DFT results

formula; system; method; remark; equilibrium charge state over the entire bandgap of amorphous InGaZn4O7 [e]
V_O–2F complex near the interface of a-Al2O3 on a-InGaZn4O7; 2.2 Å into the amorphous InGaZn4O7 from interface 1; r2SCAN; "one site in one model; shallow levels aren't counted"; 0.00